Computed values

| compound | symmetry | case | theory | density of states within about 0.2 eV of the Fermi level [states/eV per atom] |
|---|---|---|---|---|
| AlZnZr₂ | I4/mmm | (100) slab, slab thickness = 10.7 Å | DFT-HSE06 | 0.716 |